{"formula": "InAl2PAs2", "sg": "P3m1, No. 156", "case": "uniaxial strain ε = +1% along [0001]", "xc": "GGA-PBEsol", "calculated energy band gap [eV]": 0.83}
{"formula": "MgCu2VTe4", "sg": "I-42m, No. 121", "xc": "HSE06", "calculated energy band gap [eV]": 0.00}
{"formula": "RuCd2", "sg": "P4/mmm", "xc": "HSE06", "calculated energy band gap [eV]": 0.00}
{"formula": "barium dioxide (BaO2)", "sg": "C2/m, No. 12", "case": "same cell size and shape as SrO2", "xc": "HSE06", "calculated energy band gap [eV]": 3.54}
{"formula": "Fr2NaGaCl5F", "sg": "I4mm, No. 107", "xc": "DD-r²SCANH", "calculated energy band gap [eV]": 6.41}
{"formula": "TaS2", "sg": "R-3m", "case": "+4.5% shear strain between [11-20] and [1-100]", "xc": "HSE06+D3(BJ)", "calculated energy band gap [eV]": 0.00}
{"formula": "Li2CdSiSe3Te", "sg": "Cm, No. 8", "xc": "TPSS", "calculated energy band gap [eV]": 1.61}
{"formula": "TiHfV2N4", "sg": "P3m1", "xc": "HSE06", "calculated energy band gap [eV]": 0.00}
{"formula": "LiAlSe2O8", "sg": "C2/m", "xc": "HSE06", "calculated energy band gap [eV]": 5.19}
{"formula": "Na2TeCl2Br4", "sg": "I4/m, No. 87", "xc": "HSE06", "remark": "doubtful: it relaxed to a cell whose proportions differ from the given one's by over 8%", "calculated energy band gap [eV]": 3.14}
{"formula": "Hf3NbCN3", "sg": "Pmm2, No. 25", "xc": "HISS", "calculated energy band gap [eV]": 0.00}
{"formula": "gallium antimonate (GaSbO4)", "sg": "P2_1/c, No. 14", "xc": "HSE12s", "calculated energy band gap [eV]": 3.92}